Task: estimate the r2SCAN result for interstitial H paired with Co substituting for Cu in copper (space group Fm-3m) (separated by 1.63 Å, 3 host atoms adjacent to both, 3 Cu around H, 108-site supercell).
Answer: closest H-Cu contact 1.64 Å